Computed values

Q: What does PBEsol ΔSCF on r2SCAN+rVV10 geometries give for a C atom (bonded to 3 H and N; C-N 1.47 Å; one of 2 alike) of intact adsorbed ZrCp(NMe2)3 on Si(100)-(2×1), with one F on each dimer atom (coverage 0.85 per nm²) (remark: not checked against measurements; at best metastable, as a reacted form is lower)?
A: The C 1s CLS w.r.t. C coordinated to 3 H and 1 N in the free CpZr(NMe2)3 molecule is 0.41 eV.

Task: estimate the r2SCAN ΔSCF on r2SCAN+rVV10 geometries result for a C atom (in CH3; bonded to 3 H, and to Al of the surface) of reacted SiMe3(NHSiMe3) (split into C5H16NSi2 (on Al and N) and CH3 (on Al)) on clean AlN(10-10) (surface coverage 0.59 nm⁻²) (remark: not checked against measurements; other products may be lower).
Answer: core-level C 1s binding-energy shift (relative to C bonded to 3 H and Si in gaseous SiMe3(NHSiMe3)) -1.73 eV, initial-state part of the C 1s shift (relative to C bonded to 3 H and Si in gaseous SiMe3(NHSiMe3)) -0.41 eV and final-state (screening) part of the C 1s shift (relative to C bonded to 3 H and Si in gaseous SiMe3(NHSiMe3)) -1.32 eV

Q: What does r2SCAN ΔSCF on r2SCAN+rVV10 geometries give for a C atom (in CH5OSi; bonded to 3 H and Si) of the adsorbed product of the step O-SiHMe(OEt)* + H2O → O-SiHMe(OH)* + EtOH (earlier: SiHMe(OEt)2 binds at O-H and loses OEt as EtOH) on amorphous SiO2 with 4.1 OH per nm² (coverage 0.69 per nm²) (remark: not checked against measurements; one small patch, and a learned potential made the glass; the surface is metastable, as it has a lower form; the product may have lower forms)?
A: The core-level C 1s binding-energy shift (relative to C bonded to 3 H and Si in gaseous SiHMe(OEt)2) is 0.11 eV, the initial-state part of the C 1s shift (relative to C bonded to 3 H and Si in gaseous SiHMe(OEt)2) is 0.54 eV and the final-state (screening) part of the C 1s shift (relative to C bonded to 3 H and Si in gaseous SiHMe(OEt)2) is -0.43 eV.

Q: What does HSE06 ΔSCF on r2SCAN+rVV10 geometries give for a C atom (in C6H6N; bonded to H and 2 C; one of 4 alike) of the adsorbed product of the step OH* + aniline → NHPh* + H2O on hydroxylated m-ZrO$_{2}$(-111) at a bridging OH coverage of 4.5 nm⁻² (surface coverage 0.75 nm⁻²) (remark: not checked against measurements; the product may have lower forms)?
A: The core-level C 1s binding-energy shift (relative to C bonded to H and 2 C in gaseous aniline, C-C 1.39 to 1.40 Å) is -1.09 eV.

Task: estimate the PBEsol ΔSCF on r2SCAN+rVV10 geometries result for a C atom (bonded to H, O and 2 C; one of 4 alike) of intact adsorbed Hf(OiPr)4 on a-Al$_{2}$O$_{3}$ (7.2 OH/nm²) (surface coverage 0.45 nm⁻²) (remark: not checked against measurements; one small patch, and a learned potential made the glass; the surface is metastable, as it has a lower form).
Answer: core-level C 1s binding-energy shift (relative to C bonded to H, O and 2 C in gaseous Hf(OiPr)4) -0.84 eV

Task: estimate the PBEsol ΔSCF on r2SCAN+rVV10 geometries result for a C atom (in C3H9Si; bonded to 3 H and Si; C-Si 1.88 Å) of reacted SiHMe3 (split into C3H9Si (on Hf and O) and H (on Hf)) on pristine monoclinic HfO$_{2}$(001) (surface coverage 0.95 nm⁻²) (remark: not checked against measurements; the surface is metastable, as it has a lower form; other products may be lower).
Answer: core-level C 1s binding-energy shift (relative to C bonded to 3 H and Si in gaseous SiHMe3) -0.05 eV

Task: estimate the HSE06 ΔSCF on r2SCAN+rVV10 geometries result for a C atom (in a molecule with no bond to the surface; bonded to 3 H and N; one of 4 alike) of intact adsorbed Zr(NEtMe)4 on β-Si$_{3}$N$_{4}$(0001) surface with 6.0 NH$_{2}$ and 6.0 NH groups per nm² (surface coverage 0.67 nm⁻²) (remark: not checked against measurements).
Answer: ΔE$_{B}$ C 1s relative to Zr(NEtMe)4 in the gas phase, C with 3 H and N neighbours, averaged over 4 atoms -1.11 eV

Q: What does r2SCAN ΔSCF on r2SCAN+rVV10 geometries give for a C atom (bonded to 3 H and C; one of 3 alike) of intact adsorbed AsH2(tBu) on bare Cu(111) surface (surface coverage 1.14 nm⁻²) (remark: not checked against measurements; the hole is probably overscreened in this small cell)?
A: The core-level C 1s binding-energy shift (relative to C bonded to 3 H and C in gaseous AsH2(tBu), after adding the adsorbate-free surface's work function) is -0.73 eV and the final-state (screening) part of the C 1s shift (relative to C bonded to 3 H and C in gaseous AsH2(tBu), after adding the adsorbate-free surface's work function) is -1.92 eV.

Task: estimate the r2SCAN ΔSCF on HSE06 geometries result for a C atom (bonded to 1 O at 1.42 Å and 3 Si at 1.89 to 1.95 Å; 3.2 Å from the defect's centre; 0.8 Å into the 4H-SiC from the interface at the C face (000-1) of 4H-SiC) at interstitial H (charge +1; 0.2 Å into the amorphous SiO2 from the interface at the C face (000-1) of 4H-SiC) in a stack of nitrided SiO2 on the polar faces of 4H-SiC (remark: atoms' shifts narrowly missed their lab check; one small model of the interface).
Answer: C 1s CLS vs. the mean BE inside defect-free 4H-SiC 2.86 eV

Task: estimate the r2SCAN ΔSCF on r2SCAN+rVV10 geometries result for a C atom (bonded to 3 H and N; C-N 1.46 Å) of intact adsorbed SiH2(NMe2)2 on Ru(0001)-(2×2) with 0.25 ML of O in hcp sites (surface coverage 0.99 nm⁻²) (remark: not checked against measurements; at best metastable, as a reacted form is lower; a bond of the surface opens).
Answer: core-level C 1s binding-energy shift (relative to C bonded to 3 H and N in gaseous SiH2(NMe2)2, after adding the adsorbate-free surface's work function) -0.93 eV, initial-state part of the C 1s shift (relative to C bonded to 3 H and N in gaseous SiH2(NMe2)2, after adding the adsorbate-free surface's work function) 1.67 eV and final-state (screening) part of the C 1s shift (relative to C bonded to 3 H and N in gaseous SiH2(NMe2)2, after adding the adsorbate-free surface's work function) -2.60 eV

Task: estimate the PBEsol ΔSCF on r2SCAN+rVV10 geometries result for a C atom (bonded to H and 2 C; one of 5 alike) of intact adsorbed aniline on fluorinated wurtzite ZnO(10-10) (F coverage 11.9 nm⁻²) (surface coverage 0.75 nm⁻²) (remark: not checked against measurements; the surface is metastable, as it has a lower form; a bond of the surface opens).
Answer: core-electron binding-energy shift of C 1s relative to C bonded to H and 2 C in aniline vapour, averaged over 5 such atoms 0.75 eV

Task: estimate the RPBE ΔSCF on r2SCAN+rVV10 geometries result for a C atom (in CO; bonded to O, and to Ir of the surface; one of 2 alike) of reacted dicobalt hexacarbonyl tert-butylacetylene (split into C10H9Co2O4 (on Ir), 2 × CO (on Ir) and H (on Ir)) on bare Ir(111) surface (surface coverage 0.63 nm⁻²) (remark: not checked against measurements; other products may be lower).
Answer: core-level C 1s binding-energy shift (relative to C bonded to O and Co in gaseous CCTBA, a mean over 6 such atoms, after adding the adsorbate-free surface's work function) -1.45 eV